Computed values

- NdAuSb2 (P4/nmm): r2SCAN+rVV10 energy released on N2 uptake 0.22 eV per molecule
- Mg2Au5 (C2/m): r²SCAN energy released on N2 uptake 0.99 eV per molecule, gravimetric N2 uptake in the first step 0.3 %
- NdZnSb2 (P4/nmm): r2SCAN+rVV10 energy released on N2 uptake 0.89 eV per molecule